First-principles data

## chlorine-terminated Si(001)-2×1 surface, in-plane strain −1.5% (positive = tensile), reaction SiCl2(g) + Cl* → SiCl3* (insertion in a surface bond) at a surface Si atom, periodic surface cell, 2.29 nm²
ωB97M-V//r²SCAN+rVV10 results
remark: not checked against measurements
E_a from the adsorbed state: 0.58 eV
E_TS relative to separated reactants: 0.26 eV
reverse activation barrier E_a(rev): 1.65 eV
energetic span of the reaction path (largest rise from any state to a later one): 0.58 eV

## α-cristobalite SiO₂(101) with an F coverage of 4.9 nm⁻², ligand transfer F* + SiHCl(CH3)2 → Cl* + SiHF(CH3)2, which hands Cl to a top Si atom (originally bonded to 3 O and 1 F), 1.63 nm^2 surface supercell
ωB97M-V//r²SCAN+rVV10 with a CCSD(T) cluster correction results
remark: r2SCAN+rVV10 missed its lab check on barriers
E_a from the adsorbed state: 2.07 eV
transition state energy with respect to the separated reactants: 1.66 eV
activation energy of the reverse reaction, measured from the adsorbed products: 1.79 eV
max_(i<j) (E_j − E_i) along the reaction path, including desorption: 2.07 eV